First-principles data

When neutral Sc on the Y site in Y2Sc2InN5 (C2/m, no. 12) (relative to the pure elements, supercell of 30 atoms) is calculated with DFT-r2SCAN (remark: doubtful: it includes the strain energy of another functional's geometry), the formation energy is -0.20 eV. When ScAlO3 (R3c) is calculated with PBEsol0, the calculated band gap is 7.34 eV. We ran DFT-PBE on the (311) surface of Cu (Fm-3m) (10.7 Å film) and found that its density of states N(E) averaged over approximately E_F ± 0.2 eV is 0.267 states/eV per atom. We ran PET-MAD-S 1.6 (machine-learned potential) on SnSiO4 (I-4, no. 82) and found that its volume per atom is 18.1 Å3/atom. When the (001) facet of KSbS2 (C2/c, no. 15) (d_slab = 8.9 Å) is calculated with PET-MAD-S 1.6 (machine-learned potential), the surface energy per unit area is 0.17 J/m^2. When the (11-20) facet of NaLaO2 (R-3m, no. 166) (d_slab = 7.2 Å) is calculated with HSE06@PBE, the EA is 1.09 eV. We ran DFT-PBEsol on a neutral Y vacancy in YNbO4 (P2/c, no. 13) (24-atom supercell) and found that its total spin magnetic moment of the cell is 3 Bohr magnetons and its largest single-site spin moment (m_max) is 0.444 Bohr magnetons. When a two-dimensional (2D) nanosheet of GeBiSbTe4 (R3m, no. 160) (layer count 1) is calculated with DFT-r2SCAN (remark: doubtful), the E_vac − E_VBM is 5.33 eV. We ran MS2 on the (11-20) facet of Ta2CAl (R-3m, no. 166) (d_slab = 4.6 Å) and found that its WF is 3.81 eV. We ran DFT-PBEsol on Cs2AgInCl4F2 (I4/mmm) and found that its volume per atom is 25.1 Å3/atom. We ran PBE+D4 on Al4TeSeS2 (P3m1, no. 156) and found that its calculated width of the largest electronic gap close to E_F is 0.292 eV and its calculated energy of the lowest unoccupied state relative to the highest occupied state is 0.292 eV. When SrPbTi2O6 (Fm-3m) is calculated with RPBE (remark: doubtful: it includes the strain energy of another functional's geometry), the mixing enthalpy with respect to Pm-3m SrTiO3 and Pm-3m PbTiO3 is -0.529 meV atom⁻¹.